Relaxed structures from a DFT study of these cases:
- a Ge dangling bond (backed by two Ge and one O) with added Cl near the interface of Al2O3 on Ge(001)
- a Ge dangling bond (backed by two Ge and one O) near the interface of Al2O3 on Ge(001)

They can include metastable forms and reference structures, such as a clean host or a free molecule. Learned potentials proposed many of the starting structures, and made any amorphous part.

A periodic cell (Al52ClGe96H3O90, charge -2), relaxed in r2SCAN:
242
Lattice="11.3521 0 0 0 11.3521 0 0.9681 0.4424 29.8057" pbc="T T T"
O 8.544 8.663 0.11
O 6.818 11.172 0.073
Ge 2.166 1.901 0.54
Ge 4.366 4.226 0.489
Ge 7.529 1.327 0.703
Ge 10.62 4.829 0.827
Ge 1.088 6.533 0.851
Ge 7.397 7.435 0.885
Ge 9.853 9.683 0.913
Ge 3.449 0.067 1.803
Ge 5.935 2.832 1.879
Ge 0.355 2.953 1.947
Ge 3.104 5.738 2.009
Ge 5.699 8.806 1.976
Ge 8.82 5.811 2.118
Ge 0.232 8.452 2.118
Ge 8.807 0.052 2.282
Ge 1.793 10.074 3.265
Ge 7.334 4.298 3.358
Ge 4.554 7.178 3.41
Ge 4.582 1.475 3.456
Ge 10.352 1.505 3.457
Ge 1.779 4.265 3.481
Ge 7.326 9.909 3.529
Ge 10.179 7.176 3.637
Ge 8.818 2.911 4.8
Ge 5.956 5.731 4.826
Ge 3.108 8.601 4.789
Ge 0.397 11.41 4.836
Ge 5.991 0.074 4.887
Ge 3.191 2.886 4.9
Ge 0.331 5.703 4.882
Ge 8.788 8.612 4.993
Ge 4.532 10.008 6.249
Ge 1.763 1.477 6.306
Ge 7.417 1.499 6.277
Ge 4.574 4.339 6.298
Ge 10.226 4.316 6.264
Ge 7.361 7.141 6.307
Ge 1.715 7.19 6.266
Ge 10.266 10.05 6.294
Ge 0.295 2.908 7.68
Ge 5.994 2.92 7.699
Ge 8.823 5.743 7.691
Ge 3.144 5.774 7.683
Ge 0.296 8.595 7.697
Ge 5.947 8.604 7.681
Ge 3.168 11.412 7.714
Ge 8.843 11.458 7.707
Ge 4.581 1.495 9.131
Ge 10.247 1.521 9.131
Ge 1.713 4.348 9.101
Ge 7.423 4.33 9.107
Ge 4.544 7.197 9.102
Ge 10.222 7.175 9.128
Ge 1.72 10.013 9.096
Ge 7.39 10.025 9.101
Ge 3.104 2.894 10.52
Ge 8.821 2.926 10.545
Ge 6.002 5.786 10.465
Ge 11.663 5.77 10.55
Ge 3.116 8.604 10.508
Ge 8.794 8.606 10.536
Ge 11.688 11.454 10.504
Ge 6.023 11.465 10.561
Ge 4.57 4.362 11.821
Ge 4.518 10.042 11.887
Ge 10.236 10.08 11.885
Ge 1.695 1.488 12.011
Ge 7.449 1.53 12.022
Ge 10.261 4.312 11.959
Ge 1.708 7.238 11.976
Ge 7.356 7.178 11.958
Ge 5.943 3.015 13.31
Ge 3.187 5.751 13.255
Ge 8.836 5.752 13.326
Ge 5.88 8.637 13.308
Ge 11.632 8.738 13.353
Ge 3.151 11.406 13.398
Ge 8.965 11.485 13.419
Ge 11.564 2.836 13.463
Ge 1.811 4.292 14.64
Ge 7.36 10.071 14.601
Ge 4.658 1.471 14.732
Ge 10.198 7.282 14.687
Ge 7.454 4.309 14.776
Ge 4.477 7.187 14.757
Ge 1.642 10.139 14.917
Ge 10.132 1.603 15.149
Ge 11.773 5.862 15.832
Ge 6.464 0.48 15.979
Ge 6.264 6.047 15.987
Ge 8.566 8.564 16.024
Ge 3.116 2.779 16.102
Ge 2.781 8.353 16.147
Ge 7.947 2.462 16.359
Ge 0.574 0.431 16.564
O 7.464 7.234 16.678
O 1.493 7.054 16.828
H 11.053 5.168 17.002
O 1.776 1.902 17.096
O 6.372 3.14 17.366
O 9.103 9.498 17.373
H 5.965 11.5 17.372
O 3.579 9.132 17.462
O 3.581 3.55 17.645
O 5.77 5.852 17.718
O 8.706 2.329 18.051
O 11.708 11 18.087
O 6.472 9.161 18.187
Al 5.244 4.225 18.389
Al 6.591 7.354 18.535
Al 1.846 3.151 18.568
Al 0.993 6.766 18.586
Al 4.779 9.188 18.682
O 1.685 5.096 18.808
Al 7.045 2.419 18.965
O 11.413 3.065 18.972
Al 8.343 9.377 18.977
O 5.771 1.285 19.211
O 1.267 8.334 19.192
O 10.749 6.216 19.32
O 8.134 7.582 19.377
Al 11.695 9.79 19.389
Al 9.866 2.225 19.526
O 5.048 7.69 19.568
O 6.599 3.959 19.715
O 4.361 4.789 19.818
O 10.057 9.172 19.827
O 4.45 10.404 19.922
Al 11.201 4.586 20.023
O 7.703 10.665 20.032
O 2.491 3.021 20.222
Al 6.019 11.304 20.214
O 8.102 1.897 20.336
Al 2.708 4.936 20.332
Al 9.785 7.445 20.316
O 10.264 0.703 20.539
O 9.764 3.75 20.664
O 1.352 10.711 20.695
Al 5.623 4.444 21.128
O 2.952 6.588 21.077
Al 3.09 10.492 21.089
Al 8.538 0.321 21.344
O 1.055 4.98 21.277
Al 4.519 7.521 21.267
Al 8.403 3.132 21.595
Al 11.616 0.466 21.654
O 5.654 6.15 21.675
O 11.164 7.397 21.71
O 8.773 6.992 21.792
Al 2.727 2.412 21.877
Al 1.392 6.629 21.924
O 3.449 0.672 21.999
O 3.497 9.007 22.005
O 6.271 11.55 21.98
O 4.561 3.318 22.053
O 6.241 8.541 22.083
O 0.968 1.921 22.316
O 7.258 4.245 22.298
Al 7.07 7.008 22.258
O 8.836 1.683 22.55
O 8.496 10.35 22.669
Al 10.022 7.13 23.045
Al 4.906 0.619 23.05
Al 6.754 9.879 23.116
O 11.265 10.922 23.156
O 2.576 3.28 23.498
O 1.723 6.723 23.581
Al 4.304 3.481 23.816
Al 3.826 9.095 23.774
O 5.097 10.392 23.838
O 7.403 6.482 23.922
Al 9.757 10.274 23.977
Al 0.896 2.727 24.059
Al 7.1 4.631 24.061
O 10.382 5.811 24.199
O 9.979 8.478 24.165
O 4.817 1.837 24.293
Al 8.875 1.86 24.263
O 10.298 2.924 24.402
O 5.289 4.845 24.444
O 4.423 7.622 24.372
O 7.4 2.805 24.502
O 2.567 10.058 24.645
Al 1.028 10.958 24.583
Al 12.123 5.964 24.724
O 7.115 9.137 24.831
O 9.004 11.596 24.975
O 1.305 1.278 25.064
O 0.854 4.277 25.178
Al 9.927 4.433 25.363
Al 4.86 6.359 25.438
Al 7.615 7.479 25.375
O 8.152 4.758 25.622
O 11.175 10.099 25.572
Al 10.672 8.292 25.94
Al 5.149 1.52 26.064
O 11.984 7.042 26.115
O 6.556 0.409 26.158
Al 7.302 3.286 26.261
Al 6.397 10.001 26.272
O 9.013 7.656 26.413
Al 3.212 10.204 26.387
O 3.684 0.637 26.459
O 6.313 6.879 26.457
O 5.618 3.135 26.563
O 2.712 3.162 26.724
O 3.704 5.932 26.709
Al 8.375 11.7 26.717
Al 2.093 1.496 26.822
O 8.472 2.175 26.891
O 4.846 9.631 26.919
Al 12.208 3.886 26.964
O 10.397 4.097 27.027
O 2.707 8.564 26.977
O 1.646 11.017 27.228
Al 2.081 6.907 27.286
O 7.901 9.976 27.307
O 9.96 0.423 27.549
O 11.875 2.212 27.464
Al 11.228 10.594 27.457
O 10.673 8.932 27.647
Al 3.354 4.452 27.676
Al 10.096 2.304 27.767
O 1.672 5.183 27.842
Al 8.952 8.669 27.989
Al 6.369 6.817 28.28
Al 3.856 8.652 28.435
O 6.192 5.184 28.866
O 7.961 7.458 28.913
O 2.468 1.419 28.998
Cl 5.623 1.85 28.972
O 2.509 7.371 28.998
O 5.206 7.789 29.028
Al 2.078 11.08 29.012
H 11.026 4.995 29.252
O 11.725 10.767 29.316
O 9.596 2.589 29.435
O 3.777 3.958 29.429
O 3.298 9.998 29.399
Ge 6.069 10.948 29.706

A periodic cell (Al52ClGe96H3O90), relaxed in r2SCAN:
242
Lattice="11.3521 0 0 0 11.3521 0 0.9681 0.4424 29.8057" pbc="T T T"
O 8.5 8.73 0.073
O 6.66 11.151 0.467
Ge 2.005 1.958 0.642
Ge 4.299 4.209 0.557
Ge 4.943 10.724 0.644
Ge 7.559 1.343 0.829
Ge 10.565 4.918 0.759
Ge 1.103 6.535 0.828
Ge 7.43 7.454 0.82
Ge 9.837 9.718 0.899
Ge 5.172 8.301 1.064
Ge 5.948 2.894 1.902
Ge 0.232 3.051 1.987
Ge 3.267 0.362 2.143
Ge 2.97 5.635 2.102
Ge 0.211 8.464 2.08
Ge 8.832 5.903 2.162
Ge 8.8 11.369 2.369
Ge 4.413 7.253 3.241
Ge 7.158 9.801 3.34
Ge 1.686 10.107 3.312
Ge 7.327 4.385 3.355
Ge 10.301 1.546 3.475
Ge 4.666 1.641 3.617
Ge 1.66 4.247 3.58
Ge 10.185 7.261 3.683
Ge 5.943 5.888 4.729
Ge 8.788 2.973 4.814
Ge 3.1 8.688 4.761
Ge 0.359 0.147 4.877
Ge 0.286 5.763 4.942
Ge 8.719 8.732 4.937
Ge 6.055 11.414 4.861
Ge 3.158 2.967 4.992
Ge 4.539 10.072 6.235
Ge 7.4 1.542 6.276
Ge 10.189 4.361 6.296
Ge 4.563 4.491 6.266
Ge 7.363 7.222 6.28
Ge 1.715 7.256 6.26
Ge 10.22 10.106 6.286
Ge 1.751 1.517 6.359
Ge 8.831 0.169 7.719
Ge 0.272 2.956 7.702
Ge 5.973 3.005 7.656
Ge 8.782 5.793 7.691
Ge 3.132 5.857 7.698
Ge 0.277 8.659 7.677
Ge 5.936 8.652 7.67
Ge 3.163 11.44 7.726
Ge 4.569 1.562 9.105
Ge 10.232 1.565 9.149
Ge 1.702 4.403 9.099
Ge 7.396 4.375 9.107
Ge 10.206 7.225 9.109
Ge 4.541 7.26 9.113
Ge 1.702 10.052 9.1
Ge 7.375 10.073 9.093
Ge 6.009 0.169 10.543
Ge 3.089 2.938 10.513
Ge 8.798 2.969 10.546
Ge 5.982 5.827 10.469
Ge 11.643 5.818 10.541
Ge 3.099 8.646 10.512
Ge 8.781 8.65 10.527
Ge 11.673 11.491 10.508
Ge 4.557 4.395 11.82
Ge 4.508 10.089 11.874
Ge 10.225 10.112 11.884
Ge 1.684 1.522 12.007
Ge 7.436 1.561 12.021
Ge 10.247 4.351 11.951
Ge 7.348 7.214 11.952
Ge 1.696 7.271 11.974
Ge 5.93 3.041 13.304
Ge 3.17 5.776 13.253
Ge 8.824 5.782 13.322
Ge 5.87 8.674 13.296
Ge 11.619 8.765 13.349
Ge 3.139 11.435 13.394
Ge 8.949 11.509 13.417
Ge 11.548 2.866 13.454
Ge 1.8 4.309 14.634
Ge 7.354 10.086 14.604
Ge 4.653 1.49 14.722
Ge 4.473 7.21 14.743
Ge 10.193 7.302 14.681
Ge 7.449 4.322 14.767
Ge 1.639 10.152 14.91
Ge 10.126 1.62 15.144
Ge 11.763 5.877 15.825
Ge 6.452 0.492 15.976
Ge 6.259 6.057 15.973
Ge 8.561 8.57 16.022
Ge 3.107 2.787 16.089
Ge 2.775 8.358 16.144
Ge 7.938 2.47 16.356
Ge 0.567 0.431 16.556
O 7.468 7.231 16.67
O 1.494 7.056 16.82
H 11.038 5.189 16.995
O 1.77 1.899 17.077
O 6.369 3.127 17.364
O 9.108 9.486 17.378
H 5.946 11.521 17.37
O 3.578 9.127 17.458
O 3.578 3.544 17.633
O 5.771 5.842 17.702
O 8.701 2.32 18.045
O 11.705 10.99 18.075
O 6.479 9.145 18.184
Al 5.244 4.216 18.374
Al 6.601 7.336 18.526
Al 1.841 3.133 18.554
Al 0.99 6.751 18.579
Al 4.784 9.168 18.672
O 1.679 5.078 18.802
Al 7.041 2.404 18.963
O 11.41 3.047 18.963
Al 8.344 9.357 18.978
O 5.764 1.277 19.224
O 1.269 8.317 19.188
O 10.749 6.199 19.324
O 8.133 7.563 19.39
Al 11.692 9.769 19.37
Al 9.865 2.211 19.512
O 5.056 7.667 19.557
O 6.608 3.948 19.715
O 4.363 4.77 19.806
O 10.058 9.152 19.835
O 4.453 10.379 19.918
Al 11.202 4.567 20.017
O 7.699 10.647 20.03
O 2.49 2.994 20.208
Al 6.015 11.283 20.208
O 8.101 1.874 20.331
Al 2.708 4.908 20.318
Al 9.782 7.422 20.322
O 10.264 0.682 20.527
O 9.765 3.728 20.662
O 1.355 10.688 20.68
Al 5.617 4.42 21.113
O 2.954 6.558 21.071
Al 3.09 10.46 21.074
Al 4.522 7.483 21.242
O 1.059 4.943 21.276
Al 8.552 11.652 21.319
Al 11.618 0.435 21.63
Al 8.403 3.109 21.585
O 5.648 6.115 21.688
O 11.173 7.359 21.715
O 8.775 6.962 21.82
Al 2.716 2.383 21.86
Al 1.399 6.59 21.92
O 3.436 0.639 22.006
O 4.548 3.305 22.041
O 3.503 8.972 21.996
O 6.251 11.498 21.987
O 6.231 8.498 22.104
O 0.958 1.891 22.309
O 7.259 4.206 22.319
Al 7.068 6.967 22.273
O 8.835 1.655 22.545
O 8.49 10.319 22.647
Al 4.892 0.58 23.05
Al 10.047 7.086 23.05
Al 6.746 9.862 23.094
O 11.272 10.869 23.131
O 2.569 3.24 23.496
O 1.734 6.673 23.583
Al 4.295 3.457 23.791
Al 3.839 9.044 23.752
Al 9.755 10.226 23.921
O 5.09 10.357 23.862
Al 0.887 2.687 24.038
O 7.376 6.43 23.952
Al 7.111 4.573 24.078
O 10.395 5.78 24.239
O 10.024 8.451 24.157
O 4.837 1.827 24.276
Al 8.888 1.816 24.254
O 10.304 2.889 24.416
O 4.423 7.6 24.434
O 7.402 2.75 24.529
O 5.299 4.773 24.504
Al 1.041 10.888 24.537
O 2.573 9.98 24.644
Al 12.148 5.91 24.735
O 7.122 9.098 24.824
O 1.307 1.213 25.024
O 9.061 11.543 24.959
O 0.872 4.225 25.205
Al 9.942 4.39 25.395
Al 4.89 6.313 25.445
Al 7.635 7.457 25.368
O 11.254 10.043 25.598
O 8.156 4.701 25.662
Al 10.737 8.248 25.925
Al 5.182 1.449 26.013
O 12.051 6.982 26.141
O 6.591 11.693 26.067
Al 7.323 3.208 26.28
Al 6.405 9.953 26.257
O 3.698 0.571 26.37
O 9.053 7.636 26.374
Al 3.229 10.146 26.365
O 6.323 6.899 26.504
Al 2.095 1.425 26.709
O 5.663 2.998 26.711
O 2.743 3.081 26.732
O 3.762 5.87 26.74
Al 8.408 11.627 26.676
O 8.502 2.094 26.886
Al 0.887 3.826 26.986
O 2.734 8.53 27.036
O 4.877 9.581 27.009
O 10.423 4.031 27.063
Al 2.164 6.834 27.298
O 7.892 9.932 27.321
O 1.715 10.981 27.265
O 11.904 2.133 27.448
Al 11.283 10.535 27.452
O 9.977 11.686 27.562
Al 3.424 4.354 27.676
O 10.723 8.867 27.652
Al 10.117 2.218 27.763
O 1.74 5.106 27.888
Al 8.996 8.64 27.932
Al 6.458 6.814 28.291
Al 3.917 8.67 28.444
Cl 5.43 1.128 28.774
O 8.081 7.356 28.843
O 6.029 5.266 28.914
O 2.769 7.253 29.015
Al 2.129 11.04 29.049
O 2.414 1.381 29.166
H 10.937 5.014 29.212
O 5.433 7.98 29.217
O 11.77 10.699 29.309
O 9.547 2.489 29.422
O 3.868 3.776 29.433
O 3.388 9.978 29.475

A periodic cell (Al52ClGe96H3O90, charge -1, net moment 1 μB), relaxed in r2SCAN:
242
Lattice="11.3521 0 0 0 11.3521 0 0.9681 0.4424 29.8057" pbc="T T T"
O 8.563 8.741 0.089
Ge 4.399 4.247 0.473
O 6.704 11.191 0.53
Ge 2.094 1.998 0.583
Ge 5 10.666 0.691
Ge 7.575 1.405 0.819
Ge 10.629 4.885 0.782
Ge 1.107 6.566 0.823
Ge 7.507 7.432 0.813
Ge 9.9 9.723 0.89
Ge 5.954 2.918 1.91
Ge 0.336 3.049 1.97
Ge 3.087 5.731 1.987
Ge 5.808 8.683 1.967
Ge 3.269 0.351 2.078
Ge 8.862 5.847 2.123
Ge 0.245 8.478 2.106
Ge 8.906 0.097 2.301
Ge 1.736 10.104 3.328
Ge 7.346 4.386 3.37
Ge 4.468 7.211 3.39
Ge 10.387 1.583 3.497
Ge 1.765 4.329 3.516
Ge 7.333 10.012 3.506
Ge 4.644 1.642 3.583
Ge 10.187 7.238 3.649
Ge 8.81 2.969 4.806
Ge 5.954 5.822 4.813
Ge 3.093 8.656 4.81
Ge 0.394 0.129 4.885
Ge 6.001 0.128 4.926
Ge 0.317 5.767 4.912
Ge 3.168 2.986 4.973
Ge 8.756 8.665 4.98
Ge 7.431 1.564 6.3
Ge 4.574 4.442 6.319
Ge 10.217 4.364 6.282
Ge 1.706 7.246 6.291
Ge 7.354 7.198 6.322
Ge 4.532 10.052 6.265
Ge 10.24 10.108 6.296
Ge 1.769 1.53 6.357
Ge 8.833 0.153 7.725
Ge 0.281 2.956 7.706
Ge 5.979 2.977 7.696
Ge 3.128 5.832 7.708
Ge 8.811 5.784 7.704
Ge 0.267 8.643 7.696
Ge 5.941 8.648 7.701
Ge 3.17 11.45 7.74
Ge 4.58 1.547 9.142
Ge 1.707 4.394 9.118
Ge 7.405 4.371 9.118
Ge 4.533 7.243 9.122
Ge 10.211 7.218 9.137
Ge 1.698 10.053 9.102
Ge 7.384 10.069 9.115
Ge 10.238 1.559 9.15
Ge 3.08 2.918 10.523
Ge 5.981 5.816 10.477
Ge 3.091 8.638 10.514
Ge 8.774 8.634 10.54
Ge 11.671 11.485 10.519
Ge 8.801 2.958 10.553
Ge 11.644 5.803 10.556
Ge 6.009 11.501 10.566
Ge 4.55 4.382 11.824
Ge 4.502 10.075 11.885
Ge 10.217 10.103 11.892
Ge 1.681 1.516 12.024
Ge 7.434 1.553 12.031
Ge 10.246 4.341 11.964
Ge 7.341 7.208 11.964
Ge 1.691 7.263 11.983
Ge 5.923 3.033 13.311
Ge 3.163 5.764 13.259
Ge 8.809 5.766 13.321
Ge 5.849 8.651 13.302
Ge 11.611 8.755 13.357
Ge 3.125 11.417 13.396
Ge 8.939 11.497 13.429
Ge 11.532 2.848 13.463
Ge 1.783 4.299 14.636
Ge 7.331 10.074 14.602
Ge 4.64 1.478 14.719
Ge 10.178 7.287 14.677
Ge 7.449 4.307 14.777
Ge 4.46 7.197 14.756
Ge 1.635 10.141 14.92
Ge 10.115 1.612 15.158
Ge 11.734 5.854 15.828
Ge 6.428 0.476 15.98
Ge 6.249 6.042 15.97
Ge 8.546 8.56 16.012
Ge 3.092 2.776 16.084
Ge 2.753 8.338 16.149
Ge 7.932 2.444 16.353
Ge 0.556 0.419 16.556
O 7.455 7.222 16.668
O 1.456 7.04 16.826
H 11.009 5.162 16.995
O 1.76 1.89 17.081
O 6.359 3.126 17.36
O 9.099 9.48 17.366
H 5.893 11.483 17.357
O 3.556 9.111 17.465
O 3.563 3.542 17.628
O 5.758 5.839 17.701
O 8.693 2.317 18.047
O 11.698 10.984 18.079
O 6.469 9.144 18.175
Al 5.233 4.213 18.367
Al 1.833 3.131 18.549
Al 6.591 7.335 18.516
Al 0.975 6.748 18.579
Al 4.775 9.167 18.664
O 1.665 5.075 18.805
Al 7.034 2.411 18.957
O 11.403 3.045 18.961
Al 8.337 9.359 18.966
O 5.752 1.29 19.22
O 1.26 8.31 19.196
O 10.736 6.196 19.32
O 8.125 7.565 19.378
Al 11.687 9.766 19.371
Al 9.856 2.213 19.509
O 5.049 7.668 19.551
O 6.603 3.958 19.706
O 4.355 4.773 19.798
O 10.05 9.154 19.824
O 4.45 10.386 19.904
Al 11.199 4.567 20.012
O 7.696 10.655 20.012
O 2.484 2.998 20.202
Al 6.012 11.289 20.191
O 8.09 1.882 20.328
Al 2.701 4.91 20.317
Al 9.775 7.426 20.31
O 10.253 0.688 20.523
O 9.759 3.732 20.656
O 1.352 10.694 20.674
Al 5.614 4.43 21.104
O 2.949 6.56 21.067
Al 3.088 10.469 21.063
Al 4.515 7.49 21.238
O 1.051 4.951 21.276
Al 8.534 11.663 21.316
Al 11.613 0.444 21.62
Al 8.394 3.118 21.578
O 5.645 6.125 21.676
O 11.167 7.374 21.704
O 8.774 6.97 21.801
Al 2.717 2.389 21.852
Al 1.392 6.602 21.912
O 3.441 0.649 21.988
O 4.543 3.317 22.028
O 3.5 8.98 21.979
O 6.264 11.517 21.966
O 6.24 8.511 22.08
O 0.956 1.9 22.294
O 7.251 4.217 22.306
Al 7.067 6.978 22.255
O 8.826 1.667 22.539
O 8.493 10.331 22.637
Al 4.903 0.594 23.029
Al 10.037 7.104 23.038
Al 6.751 9.865 23.083
O 11.271 10.878 23.118
O 2.567 3.251 23.483
O 1.727 6.7 23.573
Al 3.839 9.059 23.738
Al 4.293 3.472 23.78
O 5.096 10.368 23.829
O 7.395 6.443 23.926
Al 9.756 10.243 23.916
Al 0.882 2.706 24.022
Al 7.111 4.592 24.067
Al 8.883 1.839 24.246
O 10.388 5.799 24.221
O 10.01 8.464 24.152
O 4.844 1.842 24.251
O 10.301 2.909 24.394
O 4.434 7.599 24.377
O 7.4 2.774 24.522
O 5.3 4.787 24.488
Al 1.04 10.908 24.525
O 2.576 10.01 24.612
Al 12.138 5.937 24.722
O 7.137 9.112 24.803
O 9.074 11.569 24.945
O 1.296 1.235 25.008
O 0.862 4.249 25.179
Al 9.943 4.409 25.376
Al 4.897 6.339 25.428
Al 7.642 7.465 25.351
O 8.162 4.721 25.645
O 11.249 10.061 25.58
Al 10.724 8.273 25.924
Al 5.19 1.462 25.989
O 6.61 11.722 26.013
O 12.029 7.004 26.128
Al 6.417 9.984 26.229
O 3.694 0.608 26.34
Al 7.319 3.239 26.279
Al 3.24 10.173 26.338
O 9.043 7.66 26.384
O 6.344 6.88 26.452
Al 2.1 1.453 26.69
O 5.661 3.002 26.706
O 2.739 3.112 26.678
O 3.759 5.895 26.712
Al 8.415 11.659 26.659
O 8.507 2.123 26.871
O 4.878 9.639 26.925
Al 0.892 3.851 26.961
O 10.428 4.056 27.042
O 2.757 8.543 26.97
O 1.716 11.008 27.236
Al 2.146 6.871 27.279
O 7.902 9.979 27.3
O 11.911 2.162 27.432
Al 11.29 10.567 27.442
O 9.986 11.72 27.549
Al 3.426 4.379 27.624
O 10.711 8.907 27.643
Al 10.125 2.251 27.746
O 1.746 5.124 27.858
Al 8.982 8.686 27.929
Al 6.418 6.835 28.265
Al 3.928 8.675 28.411
Cl 5.496 0.999 28.744
O 6.256 5.209 28.876
O 8.033 7.46 28.88
O 2.581 7.368 28.984
O 5.294 7.842 29.035
Al 2.163 11.085 29.016
O 2.464 1.431 29.104
H 11.009 5.014 29.226
O 11.8 10.744 29.298
O 9.557 2.536 29.402
O 3.946 3.831 29.351
O 3.407 10.015 29.425
